{"formula": "P at the fcc Cu Σ13 (320)[001] symmetric tilt boundary", "case": "one solute atom per 0.69 nm²", "xc": "DFT (r2SCAN)", "remark": "only its sign was checked against measurements", "Rice-Wang embrittlement energy per solute atom, signed negative for embrittlers and positive for cohesion enhancers, solute at its lowest-energy site on either fracture surface [eV]": -0.79, "ΔW_sep per unit area with the solute on its preferred fracture surface, at the most stable site [J m⁻²]": -0.18}